Calculated properties

Within r2SCAN+rVV10 with HSE06 band edges, the B1 TbTe(100)/SiO2(001) [P41212] contact (remark: this method failed a lab check: a barrier's change between two metals on one substrate; 4f levels left out) is found to have an electron barrier of 2.63 eV and a hole barrier of 4.93 eV.